Within r2SCAN, MgRh2IrO6 (space group R3) is found to have an electron effective mass along [001] of 17 m₀.
C14H8N2S2 (space group P21/c) was studied in r2SCAN+rVV10, where its electron effective mass at 14° from c* equals 2.0 m₀, its me* along b equals 3.0 m₀ and its me* at 14° from a equals 5.6 m₀.
Tl3PaF7 (space group Cm) was studied in r2SCAN, where its me* along b equals 0.67 m₀, its me* at 8° from a equals 1.1 m₀ and its electron effective mass at 8° from c* equals 3.7 m₀.
Within r2SCAN, SrPbHf2O6 (space group Imm2) is found to have an effective mass of electrons along the crystallographic a axis of 0.42 m₀, a me* along b of 0.44 m₀ and an electron effective mass along [001] of 0.85 m₀.
K3NS2O6·H2O (space group P-1) was studied in r2SCAN, where its effective electron mass at 18° to the b* axis equals 0.53 m₀, its me* at 23° from a equals 0.54 m₀ and its effective mass mn* for electrons 21° away from [11−1] equals 0.57 m₀.
Ag2P3 (space group C2/m) was studied in r2SCAN, where its effective mass mn* for electrons 5° away from [101] equals 0.11 m₀, its effective mass mn* for electrons 10° away from [10−1] equals 0.59 m₀ and its me* along b equals 0.79 m₀.
Cs3K3HgCl8 (space group R-3m) was studied in r2SCAN+rVV10, where its electron effective mass in the ab plane equals 0.84 m₀ and its electron effective mass along [001] equals 0.95 m₀.
FeIn2SbO7 (space group Imma) was studied in r2SCAN+U, where its effective mass of electrons along the crystallographic a axis equals 0.26 m₀, its me* along b equals 0.27 m₀ and its electron effective mass along [001] equals 0.27 m₀.
Within r2SCAN+rVV10, RbKUS4 (space group Cmcm) is found to have an electron effective mass along [001] of 1.5 m₀ and an effective mass of electrons along the crystallographic a axis of 1.5 m₀.
AgAuS (space group P21/m) was studied in r2SCAN+rVV10, where its electron effective mass at 7° from c* equals 0.081 m₀, its me* along b equals 0.13 m₀ and its me* at 7° from a equals 0.95 m₀.
SrInAsO (space group P63mc) was studied in r2SCAN, where its electron effective mass in the ab plane equals 0.12 m₀ and its electron effective mass along [001] equals 0.32 m₀.
Within r2SCAN+U+rVV10, MgCoBr4 (space group C2/m) is found to have a me* along b of 16 m₀.
Within r2SCAN, Nb2P4O15 (space group P-1) is found to have a conduction-band effective mass at 19° from the c axis of 3.6 m₀, a me* at 19° from a of 9.7 m₀ and an effective electron mass at 6° to the b* axis of 34 m₀.
Within r2SCAN, BiPd2F11 (space group I4/mcm) is found to have an electron effective mass in the ab plane of 0.70 m₀ and an electron effective mass along [001] of 0.54 m₀.
Cu2TcBr6 (space group R-3) was studied in r2SCAN+rVV10, where its electron effective mass in the ab plane equals 2.3 m₀ and its electron effective mass along [001] equals 4.9 m₀.
Within r2SCAN, Fr3PbHg2F9 (space group P-3m1) is found to have an electron effective mass in the ab plane of 0.48 m₀ and an electron effective mass along [001] of 0.44 m₀.
Within r2SCAN, Rb4Bi2O5 (space group Cm) is found to have an effective mass mn* for electrons 11° away from [101] of 0.87 m₀, an effective mass of electrons in the [10−1] direction of 1.4 m₀ and a me* along b of 3.1 m₀.
Within r2SCAN, Cu6WSiS8 (space group P63mc) is found to have an electron effective mass in the ab plane of 6.4 m₀ and an electron effective mass along [001] of 7.6 m₀.
SrAl2H8 (space group C2/m) was studied in r2SCAN, where its electron effective mass at 5° from c* equals 0.35 m₀, its me* at 5° from a equals 0.81 m₀ and its me* along b equals 0.84 m₀.
Within r2SCAN, CaNiUS3 (space group Cmcm) is found to have an electron effective mass along [001] of 2.8 m₀, an effective mass of electrons along the crystallographic a axis of 4.7 m₀ and a me* along b of 24 m₀.
Within r2SCAN, ZnInAlF6 (space group Imma) is found to have an effective mass of electrons along the crystallographic a axis of 0.95 m₀, a me* along b of 1.8 m₀ and an electron effective mass along [001] of 2.6 m₀.
PbScO(AsO4) (space group C2/c) was studied in r2SCAN, where its effective mass mn* for electrons 10° away from [10−1] equals 0.76 m₀, its effective mass mn* for electrons 13° away from [101] equals 1.1 m₀ and its me* along b equals 3.8 m₀.
Li2PbMnI6 (space group R3) was studied in r2SCAN+U+rVV10, where its electron effective mass in the ab plane equals 2.2 m₀ and its electron effective mass along [001] equals 1.8 m₀.
Ba2B4Se13 (space group P21/c) was studied in r2SCAN, where its effective mass mn* for electrons 16° away from [101] equals 1.0 m₀, its effective mass mn* for electrons 17° away from [10−1] equals 1.5 m₀ and its me* along b equals 1.9 m₀.
Na2BaH4 (space group Cmcm) was studied in r2SCAN+rVV10, where its effective mass of electrons along the crystallographic a axis equals 0.42 m₀, its me* along b equals 0.85 m₀ and its electron effective mass along [001] equals 5.4 m₀.
Within r2SCAN+rVV10, ordered Cs0.5Li0.5HgCl3 (space group R-3) is found to have an electron effective mass in the ab plane of 0.56 m₀ and an electron effective mass along [001] of 1.1 m₀.
Na3InV2O8 (space group C2/m) was studied in r2SCAN, where its me* along b equals 1.8 m₀, its me* at 5° from the (100) plane normal equals 4.7 m₀ and its conduction-band effective mass at 5° from the c axis equals 16 m₀.
NaTl3Cu4Te2O12 (space group C2/m) was studied in r2SCAN, where its me* along b equals 2.1 m₀, its conduction-band effective mass at 2° from the c axis equals 2.5 m₀ and its me* at 2° from the (100) plane normal equals 5.2 m₀.
Within r2SCAN+rVV10, K2NaIn3Cl6 (space group C2/m) is found to have a me* along b of 0.76 m₀, a conduction-band effective mass normal to the (001) plane of 0.80 m₀ and an effective mass of electrons along the crystallographic a axis of 1.6 m₀.
Within r2SCAN, BaCu2ZrS4 (space group I222) is found to have an effective mass of electrons along the crystallographic a axis of 0.60 m₀, an electron effective mass along [001] of 1.0 m₀ and a me* along b of 1.3 m₀.
Within r2SCAN+rVV10, C2H9B3Cl2N4 (space group P-1) is found to have an effective electron mass at 23° to the b* axis of 2.5 m₀, a me* at 21° from a of 2.7 m₀ and a conduction-band effective mass at 14° from the c axis of 5.0 m₀.
Within r2SCAN, NaNb2O4(PO4) (space group P212121) is found to have an effective mass of electrons along the crystallographic a axis of 0.86 m₀ and a me* along b of 1.9 m₀.